Within r2SCAN, Sr5Ti5O13 in P-1 is found to have a shear modulus of 78 GPa and a Young's modulus of 198 GPa.

Within r2SCAN, Sr3ZnSb2O9 in P-3m1 is found to have a shear modulus of 79 GPa and a Young's modulus of 201 GPa.

Within r2SCAN, AlRu2O6 in P42/mnm is found to have a shear modulus of 117 GPa and a Young's modulus of 305 GPa.

Within r2SCAN, YFe4B in P6/mmm is found to have a shear modulus of 88 GPa and a Young's modulus of 221 GPa.